{"formula": "NbTcSi", "sg": "P6̄2m", "xc": "anisotropic Eliashberg theory in PBEsol", "superconducting temperature by anisotropic Eliashberg theory [K]": 15.0}
{"formula": "AgSbTe3", "sg": "R3m", "xc": "anisotropic Eliashberg theory in PBEsol", "superconducting temperature by anisotropic Eliashberg theory [K]": 3.4}
{"formula": "HfNb6Mo5", "sg": "P3m1", "xc": "anisotropic Eliashberg theory in PBEsol", "superconducting temperature by anisotropic Eliashberg theory [K]": 1.4}
{"formula": "Li₃Pd₂CuH₉", "sg": "P3̄m1", "xc": "anisotropic Eliashberg theory in PBEsol", "superconducting temperature by anisotropic Eliashberg theory [K]": 10.0}
{"formula": "ScTe", "sg": "P4/nmm", "xc": "anisotropic Eliashberg theory in PBEsol", "superconducting temperature by anisotropic Eliashberg theory [K]": 0.4}
{"formula": "TiNb₂C₃", "sg": "C2/m", "xc": "anisotropic Eliashberg theory in PBEsol", "superconducting temperature by anisotropic Eliashberg theory [K]": 5.2}
{"formula": "Y₃Ni₂B₆", "sg": "Immm", "xc": "anisotropic Eliashberg theory in PBEsol", "superconducting temperature by anisotropic Eliashberg theory [K]": 0.5}
{"formula": "TiNb₂S₆", "sg": "P3̄m1", "xc": "anisotropic Eliashberg theory in PBEsol", "superconducting temperature by anisotropic Eliashberg theory [K]": 16.8}
{"formula": "Li₂AlB₂", "sg": "R3̄m", "xc": "anisotropic Eliashberg theory in PBEsol", "superconducting temperature by anisotropic Eliashberg theory [K]": 24.0}
{"formula": "Tc₇N", "sg": "R3̄", "xc": "anisotropic Eliashberg theory in PBEsol", "superconducting temperature by anisotropic Eliashberg theory [K]": 11.4}
{"formula": "Ti₂Pt₁₅Sn₃", "sg": "R3̄m", "xc": "anisotropic Eliashberg theory in PBEsol", "superconducting temperature by anisotropic Eliashberg theory [K]": 0.0}
{"formula": "Ca₂Rh₃In", "sg": "R3̄m", "xc": "anisotropic Eliashberg theory in PBEsol", "superconducting temperature by anisotropic Eliashberg theory [K]": 0.9}
{"formula": "SrGaSn", "sg": "P3m1", "xc": "anisotropic Eliashberg theory in PBEsol", "superconducting temperature by anisotropic Eliashberg theory [K]": 4.2}
{"formula": "La₆MgIn", "sg": "Fm3̄m", "xc": "anisotropic Eliashberg theory in PBEsol", "superconducting temperature by anisotropic Eliashberg theory [K]": 6.4}
{"formula": "TiNb2", "sg": "P-3m1", "xc": "anisotropic Eliashberg theory in PBEsol", "superconducting temperature by anisotropic Eliashberg theory [K]": 15.3, "measured": "TiNb2 (Im-3m): superconducting temperature 9.3 K"}
{"formula": "V₅WSi₂", "sg": "P4̄m2", "xc": "anisotropic Eliashberg theory in PBEsol", "superconducting temperature by anisotropic Eliashberg theory [K]": 22.9}
{"formula": "Nb₂Ge", "sg": "I4/mcm", "xc": "anisotropic Eliashberg theory in PBEsol", "superconducting temperature by anisotropic Eliashberg theory [K]": 4.6, "measured": "Nb2Ge (phase not stated): superconducting temperature 1.9 K"}
{"formula": "Zr₇TaN₈", "sg": "Fm3̄m", "xc": "anisotropic Eliashberg theory in PBEsol", "superconducting temperature by anisotropic Eliashberg theory [K]": 11.6}
{"formula": "La₂YMg₂", "sg": "R3̄m", "xc": "anisotropic Eliashberg theory in PBEsol", "superconducting temperature by anisotropic Eliashberg theory [K]": 0.5}
{"formula": "NaC6", "sg": "R-3m", "xc": "anisotropic Eliashberg theory in PBEsol", "superconducting temperature by anisotropic Eliashberg theory [K]": 29.3}
{"formula": "W₂Tc₅Ge₂", "sg": "I4/mmm", "xc": "anisotropic Eliashberg theory in PBEsol", "superconducting temperature by anisotropic Eliashberg theory [K]": 8.3}
{"formula": "HfTaNb₂", "sg": "Fm3̄m", "xc": "anisotropic Eliashberg theory in PBEsol", "superconducting temperature by anisotropic Eliashberg theory [K]": 20.5}
{"formula": "Ti₃NbC₄", "sg": "I4/mmm", "xc": "anisotropic Eliashberg theory in PBEsol", "superconducting temperature by anisotropic Eliashberg theory [K]": 0.8}
{"formula": "Li₄RhH₅", "sg": "I4/m", "xc": "anisotropic Eliashberg theory in PBEsol", "superconducting temperature by anisotropic Eliashberg theory [K]": 5.9}